Task: estimate the DFT-PBEsol result for La5AlO9 (P3m1).
Answer: theoretical smallest valence-to-conduction band gap at the same k-point 2.827 eV

Task: estimate the PBE+D3(BJ) result for SnPtS2Se2 (No. 164).
Answer: theoretical smallest valence-to-conduction band gap at the same k-point 1.027 eV

Task: estimate the PBE0@PBE result for ordered Cd0.5Zn0.5SnO3 (No. 146) (under biaxial strain of +1% in the (0001) plane).
Answer: theoretical smallest valence-to-conduction band gap at the same k-point 3.624 eV

Task: estimate the DFT-PBEsol result for 1T-HfS2 (P-3m1) (-0.8% biaxial strain in the (0001) plane).
Answer: theoretical smallest valence-to-conduction band gap at the same k-point 1.673 eV

Q: What does HSE06@PBE give for a two-dimensional crystal of MoSeTe?
A: The theoretical smallest valence-to-conduction band gap at the same k-point is 1.726 eV.

Task: estimate the DFT (r2SCAN) result for Y2TaAsO8 (No. 8).
Answer: theoretical smallest valence-to-conduction band gap at the same k-point 3.710 eV

Task: estimate the HSE06@PBE result for Y3Si6N11 (No. 100) (external pressure of 9 GPa).
Answer: theoretical smallest valence-to-conduction band gap at the same k-point 4.601 eV

Q: What does PBEsol+D3(BJ) give for ZnSnO2 (No. 99)?
A: The theoretical smallest valence-to-conduction band gap at the same k-point is 1.772 eV.